Simulation summary

Calculations on K2RuO2Cl4 (I4/mmm, #139) with r2SCAN (remark: doubtful) yield a hole mass (harmonic mean over directions) of 2.772 m_e.
Calculations on BaCaBO3F (P-6, #174) with r2SCAN yield a hole mass (harmonic mean over directions) of 1.765 m_e.
Calculations on FrNaHgS2 (I-4m2) with PBEsol yield a hole mass (harmonic mean over directions) of 0.395 m_e, a shear modulus (Hill average) of 13.55 GPa, a Young's modulus (Hill average) of 34.32 GPa, an elastic constant C11 of 54.15 GPa and an elastic constant C12 of 13.44 GPa.
Calculations on TlHCl (I4/mmm) with LDA (remark: doubtful) yield a hole mass (harmonic mean over directions) of 0.774 m_e.
With PBEsol, we obtain for Ga2In5P7 (Imm2, #44) a hole mass (harmonic mean over directions) of 0.159 m_e, a shear modulus (Hill average) of 36.55 GPa, a Young's modulus (Hill average) of 93.49 GPa, a highest zone-centre vibration of the computed cell of 356.2 cm⁻¹, a Poisson's ratio (Hill average) of 0.279 and a Vickers hardness (empirical estimate) of 5.519 GPa.
Calculations on lithium hexafluorobismuthate (P312, #149) with MVS (remark: doubtful) yield a hole mass (harmonic mean over directions) of 4.416 m_e.
Calculations on C3Ge2Si (Imm2, #44) with r2SCAN yield a hole mass (harmonic mean over directions) of 0.307 m_e.
Calculations on HgZnSe2 (Cm, #8) with r2SCAN+SOC yield a hole mass (harmonic mean over directions) of 0.086 m_e.
With v2-sregTM, we obtain for Ca2AuO2I (R-3m, #166) a hole mass (harmonic mean over directions) of 0.606 m_e.
Calculations on RbKTe (P4/nmm) with TASK (remark: doubtful) yield a hole mass (harmonic mean over directions) of 1.926 m_e.
With PBEsol, we obtain for AgAlSTe (Cc, #9) a hole mass (harmonic mean over directions) of 0.320 m_e, a shear modulus (Hill average) of 19.18 GPa, a Young's modulus (Hill average) of 51.94 GPa, a Poisson's ratio (Hill average) of 0.354, a longitudinal speed of sound in a polycrystal of 4.157 km/s and a transverse speed of sound in a polycrystal of 1.975 km/s.
Calculations on Fr2AuScBr2Cl4 (I4/mmm, #139) with TASK yield a hole mass (harmonic mean over directions) of 1.004 m_e.